| crystal | symmetry | case | method | remark | result |
|---|---|---|---|---|---|
| rutile SnO2 | P42/mnm | Sb on Sn's site next to Zn on Sn's site, charge 0, spin 1/2, about Cs symmetry, nucleus: Zn with 6 O at 2.05 to 2.27 Å, part of the defect, 2.27 Å from the atom with the most spin | DD-PBE0 on HSE06 geometries | the isotropic part lacks core polarization | a_iso(⁶⁷Zn) -4.82 MHz; ⁶⁷Zn anisotropic hyperfine constant b (A∥ = a + 2b) -0.19 MHz |
| B transport along the Σ11 (113)/[1-10] symmetric tilt grain boundary in face-centred cubic Cu | - | - | r2SCAN | this method missed its lab check | segregation energy, E_seg, with respect to the most stable bulk site in Cu (negative for attraction) -1.19 eV |
| wurtzite AlN | P63mc | Mg on Al's site next to Zr on Al's site, charge -1, spin 1/2, about Cs symmetry, nucleus: Mg with 4 N at 2.00 to 2.07 Å, part of the defect, 2.94 Å from the atom with the most spin | r²SCAN on HSE06 geometries | the isotropic part lacks core polarization | isotropic part of the ²⁵Mg hyperfine tensor 0.29 MHz; b(²⁵Mg) = (A∥ − a)/2 0.16 MHz |
| the reaction Al(C2H5)(Cp)* → Al(Cp)* + C2H5* on Al-terminated Ni2Al3(10-11) | - | - | rev-vdW-DF2 | this method puts whole depositions too far uphill; an adsorbate's ring lies on the surface, and has nearly left its metal | reaction energy for separately adsorbed reactants and products -0.10 eV |
| Mg-doped Σ13 (510)[001] symmetric tilt grain boundary in fcc Al | - | site of lowest segregation energy, one solute atom per 1.22 nm² | r2SCAN | - | d_min(Mg-Al) at the Mg solute 2.96 Å; Bader charge of solute Mg 1.51 e; Voronoi volume of the Mg solute 21.7 Å3 |
| In–P bond-breaking step in the wet etching of InP (modeled by the In(OH)₂(H₂O)-PH₂ cluster) by CH3COOH(aq) | - | microsolvated by 3 extra waters, 1 mol/L etchant, metal binds the entering ligand first | PBE0-D3(BJ)/SMD//B3LYP-D4 | this method missed its lab check; the metal has fewer neighbors than in many solids, so may react far more easily than its film; the metal may hold too few waters; ωB97M-V's barriers on metals are below measured ones | log10 of the per-bond transition state theory rate in s⁻¹ at 25 °C in 1 M etchant -3.5 |
| amorphous indium-zinc oxide (2:1 In:Zn) | - | In atom (with a share of the trapped electrons; neighbours O at 2.14, 2.16 and 2.16 Å; H at 2.01 Å; nearest metal Zn at 2.76 Å; 1.71 Å from the defect) at an O vacancy holding one H (charge -1; as H on metal; the missing O was bonded to 4 In; nearest metals In at 1.7 Å, In at 2.4 Å, In at 2.5 Å, In at 2.5 Å and Zn at 2.8 Å) | LAK on r²SCAN geometries | such values missed their lab check, which had only other elements; a learned potential made the glass; it may ionize in a larger cell; metals trap two of the electrons, and in HSE06 such forms are almost never as stable as charge +1; includes a lasting rearrangement of the glass; the sign means little, as η is near 1 | ¹¹⁵In quadrupolar coupling constant C_Q -204 MHz; electric field gradient asymmetry parameter 0.90 |
| diffusion of the pair of substitutional Mg and a vacancy on Si sites along the Σ11 (113)[1-10] symmetric tilt grain boundary in fluorite NiSi2 | - | - | RPBE | not checked against measurements | diffusion barrier along [1-10] 1.97 eV; diffusion barrier along [33-2] 2.58 eV; lowest-direction migration energy relative to bulk 0.78 eV; migration barrier in the easiest direction minus the bulk's, plus the segregation energy -0.58 eV |
| OH-terminated α-cristobalite SiO₂(101) bearing 4.9 single Si–OH groups per square nanometer | - | Cl atom (in ClH3NSi; bonded to Si) of the adsorbed product of the step O-SiHCl2* + NH3 → O-SiHCl(NH2)* + HCl (earlier: SiHCl3 binds at O-H and loses Cl as HCl), 0.61 nm⁻² coverage | PBEsol ΔSCF on r²SCAN+rVV10 geometries | its lab check passed, but had no case like this; the product may have lower forms | Cl 2p3/2 core-level binding energy (CLBE, from the surface's pre-adsorption vacuum level, aligned to one measured peak) 205.97 eV |
| In_4 on clean RuAl(110) | - | lowest total energy among the structures sampled, no cluster-surface reaction | PBEsol | the same calculation in r2SCAN+rVV10 missed its lab check; a larger cell may hold a lower, longer shape | energy gain per atom on clustering of isolated adatoms (positive if clustering is favourable) -0.06 eV; single-atom removal energy, referenced to an isolated adatom on the surface -0.29 eV; cluster binding energy per atom with respect to atoms in vacuum (> 0 if bound) 3.49 eV; energy cost of dividing into two surface-bound clusters with 2 and 2 atoms -0.30 eV |
| a 2-atom Ni cluster on Mo(110), with half a layer of O in threefold hollows (2×1) | - | lowest form found, including any reaction with the surface | r²SCAN+rVV10 | it reacts with the surface, and a lower structure may well be missing | r_min(Ni-Ni) within the cluster 2.50 Å; nearest-neighbor distance to a surface Mo atom 2.34 Å; net Bader charge of the cluster -0.29 e; ms of the cluster (Hirshfeld, net) 0.0 μ_B; adhesion energy of the cluster to the support, without cluster relaxation energy (positive = attractive) 5.84 eV |
| Si–O bond cleavage in Si(OH)₂F-OSi(OH)₃ (a cluster model of SiO₂) by HF₂⁻ in aqueous solution | - | 6 additional explicit H₂O, etchant at 1 mol L⁻¹, associative reaction path | ωB97M-V/C-PCM//B3LYP-D4 | this method missed its lab check | Gibbs free energy of the reactant complex relative to the separated reactants at 25 °C -1.0 kJ/mol; first transition-state free energy with respect to infinitely separated reactants (silicon–fluorine bond formation and hydrogen transfer, 25 °C) 34.8 kJ/mol; Gibbs free energy of the intermediate (adduct) relative to the separated reactants at 25 °C -2.7 kJ/mol; Gibbs energy of the Si–O cleavage/H-transfer transition state TS2 at 25 °C relative to the reactants at infinite separation 30.3 kJ/mol; product-complex free energy at 25 °C, referenced to the free reactants -14.1 kJ/mol |